{"compound": "amorphous Si2N2O with one added Au atom", "system": "charge +1, mean over cells' lowest sites", "method": "r²SCAN", "remark": "this method missed its lab check; a learned potential made the glass", "shortest Au–X distance (X = any atom) [angstrom]": 2.06}
{"compound": "interstitial Au in fluorinated silica glass (SiOF) containing 7% F", "system": "charge +2, mean over cells' lowest sites", "method": "r²SCAN", "remark": "this method missed its lab check; the glass is a bond-switching model", "shortest Au–X distance (X = any atom) [angstrom]": 2.14}